orthorhombic Cs2Li2HfO4 (Cmce) / r²SCAN / lattice thermal conductivity in its best direction at 300 K by the Boltzmann equation in r2SCAN: 0.81 W/(m K)
TaNbC2 (R-3m) / linear response in r2SCAN / electron-phonon coupling λ: 0.92
monoclinic Mn2NiGa2B2 (P2/m) / r²SCAN / bulk modulus: 143 GPa
Na2HfF6 (P-62m) / r²SCAN / volume: 11.0 Å³ per atom
tetragonal HgIn2Se4 (P-42m), temperature: 600, bands: hse06, carriers: holes, doping: 19 / phonons at Γ and the response to a field (r2SCAN+rVV10) / static permittivity, as AMSET was given it: 13.3 / polar phonon's effective energy: 17 meV
SrZn2F6 (P-31m) / r²SCAN / density: 4.34 g/cm³ / energy above competing phases: 13 meV/atom / cohesive energy: 4.24 eV/atom
trigonal KCdInP2 (P3m1), temperature: 300 / Boltzmann equation in PET-MAD, on a structure that the potential relaxed and DFT didn't / mean lattice thermal conductivity at 300 K by the Boltzmann equation in a learned potential: 2.76 W/(m K) / lattice thermal conductivity in its best direction at 300 K by the Boltzmann equation in a learned potential: 3.57 W/(m K) / lattice thermal conductivity in its worst direction at 300 K by the Boltzmann equation in a learned potential: 1.13 W/(m K) / ratio of the best direction's lattice thermal conductivity to the worst's at 300 K by the Boltzmann equation in a learned potential: 3.15 / mean lattice thermal conductivity with one isotope of each element at 300 K by the Boltzmann equation in a learned potential: 2.78 W/(m K) / share of the lattice thermal conductivity that is tunnelling between modes at 300 K by the Boltzmann equation in a learned potential: 1.98 %
As2S3 (P63), temperature: 600, bands: hse06, carriers: electrons, doping: 21 / strained cells' stresses (r2SCAN+rVV10) / longitudinal modulus, as AMSET was given it: 32 GPa
rutile HfO2 (P42/mnm) / HSEsol / formation energy: -3.68 eV per atom [measured: HfO2 (monoclinic, P21/c): formation enthalpy = -1144.7 kJ/mol (298 K)]
tetragonal SiP (I4/m) / r²SCAN / reflectance at 58.4 nm by TDDFT: 7.4 % / reflectance at 30.4 nm by TDDFT: 0.19 % / depth of absorption at 58.4 nm by TDDFT: 47.1 nm / depth of absorption at 30.4 nm by TDDFT: 287.6 nm
cubic V6FeSi (Pm-3) / r²SCAN / formation energy: -0.28 eV per atom
orthorhombic Au2Zn3 (Fdd2) / r2SCAN+rVV10 / volume: 15.1 Å³ per atom
Hg4BeSe5 (I-4) / r²SCAN / electron-phonon coupling λ with 0.05 holes per atom in r2SCAN: 0.21 / logarithmic mean energy of the phonons that couple with 0.05 holes per atom in r2SCAN: 7.7 meV / superconducting temperature by anisotropic theory with 0.05 holes per atom in r2SCAN: 0.0 K / superconducting temperature with 0.05 holes per atom in r2SCAN: 0.0 K
hexagonal LiPdGe (P63/mmc), spin-orbit: if heavy / isotropic Eliashberg theory in r2SCAN / superconducting temperature by isotropic Eliashberg theory in r2SCAN, with any correction for spin-orbit coupling: 4.3 K
cubic PON (I-43m) / a learned potential, quasi-harmonic to first order, on a structure that the potential relaxed and DFT didn't / thermal expansion along c at 300 K by a learned potential: 2.9 10⁻⁶/K
tetragonal YZr2N3 (P4/nmm) / linear response in PBEsol / electron-phonon coupling λ: 0.67